P-type carriers in matlockite-type barium fluoride chloride was studied in r2SCAN+SOC, where its Seebeck coefficient (1e+18 cm⁻³ doping, 900 K) equals 838 μV K⁻¹, its Seebeck coefficient (1e+19 cm⁻³ doping, 900 K) equals 640 μV K⁻¹, its Seebeck coefficient (1e+20 cm⁻³ doping, 900 K) equals 442 μV K⁻¹ and its Seebeck coefficient (1e+21 cm⁻³ doping, 900 K) equals 251 μV K⁻¹.
Within r²SCAN, orthorhombic CrScMgS4 (Imma) (evaluated at temperature T = 600 K) is found to have a κ_L along a of 6.4 W/m-K, a phonon thermal conductivity along b of 6.0 W/m-K and a lattice thermal conductivity along the c axis of 6.0 W/m-K.
Within r²SCAN, CrB-type yttrium monosilicide is found to have a mean α_L (100 K) of 5.2 ×10⁻⁶ K⁻¹, a mean α_L (200 K) of 8.5 ×10⁻⁶ K⁻¹, a mean α_L (300 K) of 9.5 ×10⁻⁶ K⁻¹, a mean α_L (400 K) of 9.9 ×10⁻⁶ K⁻¹, a mean α_L (500 K) of 10.2 ×10⁻⁶ K⁻¹ and a mean α_L (700 K) of 10.4 ×10⁻⁶ K⁻¹.
Within r2SCAN+SOC, monoclinic Hf4Ca4O11 (Pm) (remark: The undoped crystal's own electrons and holes change the coefficient by 10 μV/K or more up to 10¹⁸ per cm³ at 900 K, and the second set's often at heavier doping and lower temperature too. Those values hang on the gap, and on giving electrons and holes the same relaxation time. r2SCAN usually makes a gap too narrow. HSE06 gives these bands a gap of 1.52 eV) is found to have an undoped Seebeck coefficient at 600 K of 104 μV K⁻¹ and an undoped Seebeck coefficient at 900 K of 92 μV K⁻¹.
Within HSE06+SOC, electron carriers in monoclinic ZnBaAs2O7 (P21/c) is found to have a Seebeck coefficient (1e+18 cm⁻³ doping, 900 K) of -532 μV K⁻¹, a Seebeck coefficient (1e+19 cm⁻³ doping, 900 K) of -335 μV K⁻¹ and a Seebeck coefficient (1e+20 cm⁻³ doping, 900 K) of -153 μV K⁻¹.
tetragonal LaVO4 (I41/amd) was studied in r²SCAN, where its ε_inf equals 3.91, its ionic contribution to the dielectric constant equals 8.05, its index of refraction (n) equals 1.98, its birefringence Δn equals 0.207, its normal-incidence reflectance below the band gap equals 0.108 and its high-frequency polarizability α_∞ equals 10.7 Å³ per formula unit.
Within r2SCAN+rVV10, Mg4TeSe2S (P-4m2) is found to have a pressure derivative of the highest mode frequency of 6.0 cm-1/GPa, a Grüneisen constant of the highest-frequency vibration of 0.85, a minimum mode Grüneisen parameter γ_min (ω ≥ 50 cm-1) of -1.9 and a K of 49 GPa.
wurtzite zinc(II) oxide was studied in r²SCAN, where its 298 K rms displacement ⟨u_c²⟩^(1/2) of zinc atoms equals 0.091 Å, its rms displacement of Zn perpendicular to c at 298 K equals 0.085 Å, its 298 K rms displacement ⟨u_c²⟩^(1/2) of oxygen atoms equals 0.088 Å and its rms displacement of O perpendicular to c at 298 K equals 0.083 Å.